Calculated properties

CuMn4O8 (R-3m, No. 166) was studied in PET-OMat-S (machine-learned potential), where its lowest optical phonon frequency at Γ (imaginary shown as negative) equals -132.2 cm⁻¹.

Within B3LYP+D3(BJ)-ATM, LuYIn2O6 (Imm2, No. 44) is found to have a calculated band gap E_g of 3.93 eV.

MoSeTe (R3m, No. 160) was studied in r2SCAN+D3(BJ)-ATM, where its lowest optical phonon frequency at Γ (imaginary shown as negative) equals 139.9 cm⁻¹, its average electronic part of the relative permittivity equals 14.46 and its long-wavelength index of refraction (isotropic average) equals 3.803.

Within r2SCAN meta-GGA, NaSbO3 (sodium antimonate) (P4/mbm, No. 127) (remark: doubtful) is found to have a m_h* (harmonic average over directions) of 1.270 m0.

Within DFT (PBE), Mo3Fe3Al2C2 (P-4m2, No. 115) (8 GPa) is found to have a change in cell volume of -3.494 %.

Ca2CoTaO6 (P21/m, No. 11) was studied in PBE+U, where its E_f equals -2.93 eV atom⁻¹.

Within DFT (PBE), Dy7V4InGe12 (P4/m, No. 83) is found to have a mean atomic volume of 20.5 Å³ per atom.

Within PBE+D3(BJ), ordered WS0.5Se1.5 (P3m1, No. 156) is found to have a calculated band gap E_g of 0.89 eV.

GeSi5 (P3m1, No. 156) (4 GPa) was studied in GW (G0W0@PBE), where its calculated minimum direct band gap equals 1.904 eV.

Within r2SCAN meta-GGA, Mg5HgSTe2Se3 (Cm, No. 8) is found to have a calculated minimum direct band gap of 1.865 eV.

Within HSE06@PBE, SnGeO4 (Cmmm) is found to have a calculated band gap E_g of 2.76 eV.

Within DFT-LDA, ordered CdSe0.5Te0.5 (P3m1, No. 156) ((0001) biaxial strain, ε = +3%) (remark: doubtful: the gap is so narrow that the bands may be crossed or inverted) is found to have a calculated band gap E_g of 0.05 eV.